HgSnS₂ (space group R3̄m, no. 166) | N12 (remark: without LO-TO splitting) | top optical phonon 350 cm⁻¹